Simulation summary

| Formula | Space group | Case | Functional | Remark | Result |
|---|---|---|---|---|---|
| IrRbCsCl4Br2 | I-4m2 | - | r2SCAN meta-GGA | - | lattice constant a 7.443 Å; lattice constant c 9.815 Å; density 4.350 g/cm³; mean distance to the nearest neighbour 2.653 Å; shortest distance from Br to its first shell of neighbours 2.469 Å; longest distance from Br to its first shell of neighbours 2.469 Å |
| Zr4AuIn3 | P4/mmm | - | SevenNet-0 (machine-learned potential) | - | shear modulus (Hill average) 20.64 GPa; Young's modulus (Hill average) 58.06 GPa; elastic constant C11 112.8 GPa; elastic constant C12 94.26 GPa; elastic constant C13 96.99 GPa; elastic constant C33 133.1 GPa |
| Ag8Fe | I4/mmm | - | BEEF-vdW | - | volume 18.0 Å³ per atom |
| Zn5Mg | P-62m | - | DFT (PBEsol) | - | density of states within about 0.2 eV of the Fermi level 0.292 states/eV per atom |
| HfBaP2 | R-3m | - | OFR2 | - | volume 23.9 Å³ per atom |
| ordered Zn0.75Hg0.25Se0.5Te0.5 | Amm2 | - | Stillinger-Weber (force field) | - | lowest optical phonon at the zone centre (negative if imaginary) 59.08 cm⁻¹ |
| Ag3SeH | Pm-3m | - | RPA@r²SCAN | - | formation energy 0.13 eV per atom |
| Sn2Y | Cmcm | - | r2SCAN meta-GGA | - | volume 26.4 Å³ per atom |
| IrGe | P6_3mc | - | HSEsol | - | lowest optical phonon at the zone centre (negative if imaginary) -34.85 cm⁻¹ |
| ReKBr6 | R-3 | - | PBEsol+SOC | - | density of states within about 0.2 eV of the Fermi level 0.568 states/eV per atom; largest spin moment on one atom 1.404 μB; largest orbital moment on one atom, in size 0.181 μB |
| W3Sr2O8 | C2/m | in the Sr2V3O8 lattice | DFT (PBEsol) | doubtful: a missing or small moment may come from starting with too little spin, or none | density of states within about 0.4 eV of the Fermi level 0.450 states/eV per atom |
| BiAgCs2Cl6 | P4/mmm | ordering with P4/mmm symmetry, 33% of pairs unlike | r²SCAN+D3(BJ) | doubtful: it includes the strain energy of another functional's geometry | energy relative to the Fm-3m order 68.33 meV/atom |
| ScB4As5 | I-4 | - | PET-MAD-S 1.6+D3(BJ) (machine-learned potential) | - | bulk modulus 103 GPa |
| VBiCl6 | R-3 | uniaxial strain ∥ [0001]: +2% | SevenNet-0 (machine-learned potential) | - | volume 27.1 Å³ per atom |
| Cu5Rh | C2/m | - | PET-OMat-S (machine-learned potential) | - | bulk modulus 156 GPa |
| ordered Hf0.75Zr0.25Se0.75Te1.25 | P3m1 | - | r²SCAN+D3(BJ) | - | formation energy -1.21 eV per atom |
| VTiO4 | Pmc2_1 | (001) plane strained biaxially by -0.75% | DFT (PBEsol) | - | theoretical band gap 0.00 eV |
| ZnPd3La2Sb4 | P-4m2 | in the La2Ni3ZnSb4 lattice | SOGGA | - | density of states within about 0.2 eV of the Fermi level 0.318 states/eV per atom |
| Al3Ru2 | I4/mmm | uniaxial strain ∥ [100]: +1.5% | r2SCAN meta-GGA | - | volume 13.6 Å³ per atom |
| Ga2SeS | P-6m2 | - | r²SCAN+D3(BJ) | - | lowest optical phonon at the zone centre (negative if imaginary) 20.44 cm⁻¹ |
| HfFe4Zn2Ge | P4/mmm | - | MACE-MPA-0 (machine-learned potential) | - | formation energy -0.01 eV per atom |
| Au2Pt9Mn | P4/mmm | (100) plane strained biaxially by +1.5%, remaining dimensions unchanged | optB88-vdW | - | density of states within about 0.4 eV of the Fermi level 0.972 states/eV per atom; spin polarisation near the Fermi level 5.79 %; largest spin moment on one atom 3.718 μB |
| Ba3SiS4O | R3m | under 1.5 GPa pressure | PBEsol+SOC | - | theoretical smallest direct gap 2.734 eV |
| FeIrNi6 | P4/mmm | - | PET-OMat-S (machine-learned potential) | - | shear modulus (Hill average) 88.33 GPa; Young's modulus (Hill average) 230.1 GPa; elastic constant C11 343.6 GPa; elastic constant C12 88.81 GPa; elastic constant C13 155.9 GPa; elastic constant C33 258.1 GPa |
| TiCo7 | P-6m2 | - | r2SCAN meta-GGA | doubtful | volume 11.1 Å³ per atom |
| CoFe2 | P-3m1 | (0001) plane strained biaxially by +2.4%, remaining dimensions unchanged | TM | - | theoretical band gap 0.00 eV |
| NiFe7 | Cmmm | (001) plane strained biaxially by +3.6% | DFT (PBEsol) | - | lattice constant a 2.906 Å; lattice constant b 4.070 Å; lattice constant c 15.28 Å; density 8.264 g/cm³; mean distance to the nearest neighbour 2.397 Å; shortest distance from Ni to its first shell of neighbours 2.397 Å |
| Al2Ir3Mn | P-3m1 | AFM ↑↑↓↓ | N12 | - | theoretical band gap 0.00 eV |
| In5Co4Mn | P4/mmm | - | DFT (PBEsol) | - | volume 15.0 Å³ per atom |
| In2Cu2MgS5 | P1 | ordered P1 structure | CAM-B3LYP | doubtful: it includes the strain energy of another functional's geometry | energy relative to the Cm order 22.76 meV/atom |
| ordered Zn0.5Hg0.5S0.25Se0.75 | P3m1 | (0001) plane strained biaxially by +0.8% | DFT-LDA | - | energy relative to the unstrained cell 0.908 meV/atom; mean in-plane stress, positive in tension 0.783 GPa |
| ZrTi5CrN7 | R3m | - | r²SCAN-L | doubtful: it includes the strain energy of another functional's geometry | formation energy -1.68 eV per atom |